Computed values

| Compound | Space group | Method | Bulk modulus [GPa] |
|---|---|---|---|
| rhombohedral GaTaHf3C3 | R3m | r²SCAN | 191 |
| hexagonal Al12V | P6_3/m | r²SCAN | 94 |
| LaP5O14 | P21/c | r²SCAN | 52 |
| tetragonal Co14Th2B | P4_2/mnm | r²SCAN | 167 |
| orthorhombic HfY2N3 | Immm | r²SCAN | 203 |
| trigonal Sc9B6N4H4 | P3m1 | r²SCAN | 151 |
| orthorhombic Ga3Y4Te | Cmcm | r²SCAN | 69 |
| cubic Zn3Ru | Pm-3m | r²SCAN | 160 |
| CuMg4O5 | C2/m | r²SCAN+U | 166 |
| tetragonal TlHfO5As | P4_1 | r²SCAN | 66 |
| CuCd26Se26Br | F-43m | r²SCAN | 51 |
| Na2ZrSe2 | P-3m1 | r²SCAN+rVV10 | 30 |